DFT results

orthorhombic SrIn₂Bi intermetallic [Pmmn], (100) slab, slab thickness = 7.3 Å | r2SCAN (remark: doubtful) | density of states within about 0.2 eV of the Fermi level: 0.184 states/eV per atom
tetragonal CoPtCuAl₅ intermetallic [P4mm], (110) slab, slab thickness = 4.0 Å | r²SCAN+rVV10 | density of states within about 0.2 eV of the Fermi level: 0.491 states/eV per atom | spin polarisation near the Fermi level: -9.54 % | largest spin moment on one atom: 1.250 μB
trigonal Nb₃S₄ (niobium sulfide) [P3̄m1] | HSE06+D3(BJ) | density of states within about 0.2 eV of the Fermi level: 0.228 states/eV per atom
cubic RhPt₃ intermetallic [Pm3̄m], (111) slab, slab thickness = 6.7 Å | r2SCAN | density of states within about 0.2 eV of the Fermi level: 2.108 states/eV per atom
B20 PdGa, (001) slab, slab thickness = 9.8 Å | HSE06 | density of states within about 0.2 eV of the Fermi level: 0.237 states/eV per atom
La2ScAg [P4mm], (110) surface, 20.1 Å film | r2SCAN | density of states within about 0.2 eV of the Fermi level: 1.261 states/eV per atom
cubic ordered Mg₀.₅Zn₀.₅La [Fm3̄m], (110) slab, slab thickness = 13.4 Å | SCAN+rVV10 | density of states within about 0.2 eV of the Fermi level: 0.946 states/eV per atom
tetragonal MnNi₂Al₃ intermetallic [P4/mmm], (110) slab, slab thickness = 4.0 Å | r2SCAN | density of states within about 0.2 eV of the Fermi level: 0.487 states/eV per atom | spin polarisation near the Fermi level: -12.89 % | largest spin moment on one atom: 3.640 μB
hexagonal Sc₃Ga intermetallic [P6₃/mmc], (101̄0) slab, slab thickness = 10.7 Å | LDA | density of states within about 0.2 eV of the Fermi level: 1.629 states/eV per atom
trigonal TaFeTe₂ (tantalum iron telluride) [P3m1] | TASK | density of states within about 0.2 eV of the Fermi level: 0.248 states/eV per atom | mean Fermi velocity: 1.717 10⁵ m/s | spin polarisation near the Fermi level: -98.65 % | largest spin moment on one atom: 1.984 μB
monoclinic Mn₂Fe intermetallic [C2/m] | PBEsol | density of states within about 0.2 eV of the Fermi level: 1.130 states/eV per atom
tetragonal Hf₂Cu₂Ga intermetallic [P4/mbm], (101) slab, slab thickness = 13.2 Å | r2SCAN | density of states within about 0.2 eV of the Fermi level: 0.612 states/eV per atom